Calculated properties

Compound & Symmetry & System & Method & Mean outward shift of the defect site's first shell of neighbours [Å] & Largest shift of a host atom [Å] \\
\hline
β-MoB2 & #166 & V_Mo⁰, 24 atoms/cell & r2SCAN & -0.035 & 0.077 \\
HfZr3C3N & #160 & Hf_Zr⁰ (site 1 of 3), 32 atoms/cell & r2SCAN & -0.017 & 0.018 \\
ReO3-type WO3 & - & V_O⁰, 32 atoms/cell & PBEsol & 0.101 & 0.101 \\
matlockite (PbFCl) & P4/nmm & neutral F vacancy, 24-atom cell & PBE & -0.020 & 0.176 \\
wurtzite CdTe & #186 & Cd_Te⁰, 36 atoms/cell & PBE & 0.145 & 0.534 \\
ordered Sn0.2Ge0.1Si0.7 & #44 & V_Si⁰ (site 3 of 7), 30 atoms/cell & r2SCAN & -0.288 & 0.420 \\
Li3Bi & #194 & V_Bi⁰, 24 atoms/cell & PBEsol & 0.053 & 0.464 \\
Hf2SSe2Te & #156 & V_Te⁰, (0001) biaxial strain ε = +1.2% (indexed on the ordered crystal's axes), 24 atoms per cell & PBE+D3(BJ) & 0.002 & 0.035 \\
InSb3S6 & #8 & V_S⁰ (site 1 of 6), 30 atoms/cell & PBE+D3(BJ) & -0.162 & 0.168 \\
InAlP2 & P3m1 & neutral In vacancy (site 1 of 2), 32-atom cell & PBE & -0.185 & 0.291 \\
SiCO4 & #3 & V_Si⁰ (site 2 of 2), 36 atoms/cell & PBEsol & -0.128 & 0.362 \\
TiNbAlC & #187 & Al_C⁰, biaxial ε∥ = +0.5% on (0001), 32 atoms/cell & PBEsol & 0.203 & 0.275 \\
FePd & R-3m & neutral Pd vacancy, 32-atom cell & PBE & -0.050 & 0.057 \\
SnPtS2Se2 & P3m1 & neutral Pt-on-Se antisite (next to 3 Pt), 24-atom cell & rev-vdW-DF2 & -0.181 & 0.401 \\
Hf5CN4 & I4/m & neutral C-on-N antisite, 30-atom cell & PBEsol & -0.017 & 0.024 \\
alpha-Si3N4 & P31c & neutral N vacancy (site 4 of 4), 28-atom cell & LDA & -0.086 & 0.086 \\
Li2Si & R-3m & neutral Li vacancy (13-fold site), 24-atom cell & PBEsol & -0.042 & 0.194 \\
zincblende CdSe & #216 & V_Se⁰, 32 atoms/cell & PBEsol & -0.488 & 0.488 \\
Mg2CdZn3S6 & #156 & V_Zn⁰ (site 3 of 3), 36 atoms/cell & LDA & -0.067 & 0.377 \\
Ga2AlAsSb2 & #8 & V_Ga⁰ (site 3 of 4), 36 atoms/cell & PBE & -0.285 & 0.365 \\
Cd3S2Se & P3m1 & neutral Cd vacancy (next to 1 S and 3 Se), 24-atom cell & PBE & -0.154 & 0.177 \\
TaNb3AsP3 & #8 & P_Nb⁰ (site 1 of 3), 24 atoms/cell & r2SCAN & 0.006 & 0.113 \\
Ni4As3Se5 & #146 & As_Se⁰ (site 3 of 3), 24 atoms/cell & PBEsol & -0.014 & 0.024 \\
TiBrCl & P4/nmm & neutral Ti-on-Br antisite, 24-atom cell & LDA & 0.058 & 0.493 \\
ordered Si0.5Ge0.375Sn0.125 & #1 & V_Si⁰ (next to 1 Ge, 1 Si and 2 Sn), 32 atoms/cell & PBE & -0.305 & 0.483 \\
CsLaS2 & R-3m & neutral S vacancy, under +2% of biaxial strain in the (0001) plane (on the ordered crystal's own axes), 28-atom cell & PBEsol & 0.174 & 0.175 \\
TaNbRu6 & P4/mmm & neutral Ru-on-Ta antisite, 32-atom cell & LDA & -0.056 & 0.062 \\
CuPt-ordered GaAs0.5Sb0.5 & - & Sb_As⁰, 28 atoms/cell & PBEsol & 0.137 & 0.151 \\
VCoSi & #216 & neutral vanadium on the silicon site, 24 atoms/cell & PBE & -0.034 & 0.050 \\
YScGaN3 & #156 & Y_Ga⁰, 24 atoms/cell & PBE & 0.083 & 0.099 \\
wurtzite HgS & P63mc & neutral Hg-on-S antisite, 36-atom cell & PBEsol & 0.256 & 0.310 \\
LuGaO3 & #12 & V_Lu⁰, 30 atoms/cell & PBEsol & 0.255 & 0.635 \\